crystal; symmetry; case; functional; result
Mn2CoO3; Immm; (001) surface, 13.4 Å film; DFT (PBEsol); "mean nearest-neighbor separation 2.083 angstrom; slab thickness d between the centres of the outermost atoms 11.83 angstrom; minimum interatomic distance 2.016 angstrom"
AlB3P2As2; R3m; (11-20) surface, 3.4 Å film; DFT-LDA; "mean nearest-neighbor separation 1.938 angstrom; slab thickness d between the centres of the outermost atoms 2.708 angstrom; minimum interatomic distance 1.822 angstrom"
Co₂PtAl; Pmmm; (110) surface, 6.4 Å thick layer; DFT (PBEsol); "mean nearest-neighbor separation 2.481 angstrom; slab thickness d between the centres of the outermost atoms 4.676 angstrom; minimum interatomic distance 2.404 angstrom"
HfCoNiSi₂; I4̄m2; (100) surface, 5.6 Å thick layer; DFT (PBE); "mean nearest-neighbor separation 2.334 angstrom; slab thickness d between the centres of the outermost atoms 4.200 angstrom; minimum interatomic distance 2.189 angstrom"
Pb₂O₃; P2₁/c; (010) surface, 5.8 Å thick layer; DFT (PBE); "mean nearest-neighbor separation 2.150 angstrom; slab thickness d between the centres of the outermost atoms 5.002 angstrom; minimum interatomic distance 2.059 angstrom"
stage-1 LiC₆; -; (101̄0) surface, 11.2 Å thick layer; DFT (PBEsol); "mean nearest-neighbor separation 1.511 angstrom; slab thickness d between the centres of the outermost atoms 9.829 angstrom; minimum interatomic distance 1.294 angstrom"
ReSTe; F4̄3m; (001) surface, 15.3 Å thick layer; DFT (PBE); "mean nearest-neighbor separation 2.485 angstrom; slab thickness d between the centres of the outermost atoms 13.42 angstrom; minimum interatomic distance 2.282 angstrom"
BiSbSeTe₂; R3m; two-dimensional crystal, 3-layer slab; PBE+D3(BJ); "mean nearest-neighbor separation 3.014 angstrom; thickness d from the bottommost to the topmost atom 26.90 angstrom; average layer-to-layer distance 9.880 angstrom"